Simulation summary

Task: estimate the PBEsol result for HgCdTe2 (space group P3m1) (+0.5% (0001) biaxial strain).
Answer: mean atomic volume 34.7 Å³ per atom

Q: What does SevenNet-l3i5 (machine-learned potential) give for MoRuCN (space group P3m1)?
A: The mean atomic volume is 10.6 Å³ per atom.